Sn2SrTe3 (P-3m1, No. 164) by revTPSS => direction-averaged hole mass m_h (harmonic mean) 0.202 m_0
NiPt2TiZr2Ge3 (Imm2, No. 44) by DFT (r2SCAN) => direction-averaged hole mass m_h (harmonic mean) 0.496 m_0, enthalpy of mixing ΔH_mix from the Imm2 end members Ti3Pt2NiGe3 and Zr3Pt2NiGe3 14.56 meV/atom
VNbO5 (P2_1/m, No. 11) by DFT (PBEsol) => direction-averaged hole mass m_h (harmonic mean) 2.114 m_0, isotropic shear modulus μ (Hill approximation) 47.28 GPa, E_VRH 126.3 GPa, Voigt-Reuss-Hill Poisson ratio ν_VRH 0.335, polycrystalline P-wave velocity 6.825 km/s
rutile (titanium(IV) oxide) by DFT (r2SCAN) => direction-averaged hole mass m_h (harmonic mean) 2.469 m_0; vs expt.: TiO2 (anatase, I41/amd): hole mass 0.8 m_e (298 K)
At2Br5Cl (Cm) by rVV10 => direction-averaged hole mass m_h (harmonic mean) 1.339 m_0, isotropic shear modulus μ (Hill approximation) 7.28 GPa, E_VRH 19.24 GPa, largest normal-mode wavenumber at the simulation cell's Brillouin-zone center 235.4 1/cm, enthalpy of mixing ΔH_mix from the Cmc21 end members AtCl3 and AtBr3 -0.428 meV/atom, Voigt-Reuss-Hill Poisson ratio ν_VRH 0.322
MgZnHg2SeTe3 (Pmm2) by DFT (PBEsol) (remark: doubtful: the gap is so narrow that the bands may be inverted) => direction-averaged hole mass m_h (harmonic mean) 0.068 m_0
scandium sesquitelluride (R-3c, No. 167) by OFR2 => direction-averaged hole mass m_h (harmonic mean) 0.188 m_0
ordered Cd0.2Zn0.8Se0.8Te0.2 (I-4m2, No. 119) by DFT (r2SCAN) => direction-averaged hole mass m_h (harmonic mean) 0.272 m_0
SnTeS4 (C2/m, No. 12), two-dimensional (2D) nanosheet, 2-layer by r2SCAN+D3(BJ) => direction-averaged hole mass m_h (harmonic mean) 0.521 m_0
Al2CaBa2P4 (C2/m, No. 12) by PBEsol+D3 (remark: doubtful) => direction-averaged hole mass m_h (harmonic mean) 0.714 m_0
Pb2KC2O6F (P6_3/mmc, No. 194) by rVV10 => direction-averaged hole mass m_h (harmonic mean) 3.107 m_0
ordered Sr0.5Ca0.5BiO3 (R3, No. 146) by DFT-LDA => direction-averaged hole mass m_h (harmonic mean) 1.175 m_0
Zn2MgS2Te (Imm2, No. 44) by TASK => direction-averaged hole mass m_h (harmonic mean) 0.621 m_0
Li2SOH2 (Pmn21) by DFT (r2SCAN) => direction-averaged hole mass m_h (harmonic mean) 0.929 m_0, enthalpy of mixing ΔH_mix from the Ama2 end members LiOH and LiSH 28.73 meV/atom
Pb2Ca2SbBiS (I4mm, No. 107) by rSCAN => direction-averaged hole mass m_h (harmonic mean) 0.385 m_0
In3Cd2ZnP3Se3 (Cm, No. 8) by DFT (PBEsol) => direction-averaged hole mass m_h (harmonic mean) 0.130 m_0, isotropic shear modulus μ (Hill approximation) 25.14 GPa, E_VRH 66.32 GPa, largest normal-mode wavenumber at the simulation cell's Brillouin-zone center 341.7 1/cm, enthalpy of mixing ΔH_mix from the R3m end members CdInPSe and ZnInPSe -1.769 meV/atom, Voigt-Reuss-Hill Poisson ratio ν_VRH 0.319